monoclinic As2Se3 (space group P21/c), interstitial C / r²SCAN+rVV10 / distance from the C atom to its nearest neighbour, Se (charge +2) 1.83 Å / distance from the C atom to its nearest neighbour, Se (charge 0) 1.78 Å / distance from the C atom to its nearest neighbour, Se (charge -1) 1.83 Å / distance from the C atom to its nearest neighbour, As (charge -2) 1.87 Å